DFT results

Crystal & Case & Theory & Remark & Thermodynamically stable charge state for E$_F$ at the In$_{0.5}$Ga$_{0.5}$As valence band maximum [e] & Stable charge state at the CBM of In$_{0.5}$Ga$_{0.5}$As [e] \\
\hline
Ga dangling bond (backed by three As) with Si in place of the Ga near the interface of Al2O3 on In0.5Ga0.5As(110) & interface 1 (upper (110) face of In$_{0.5}$Ga$_{0.5}$As under Al$_2$O$_3$), 1.1 Å into In$_{0.5}$Ga$_{0.5}$As & HSE & one site in one model; shallow levels aren't counted & 1 & 0.00 \\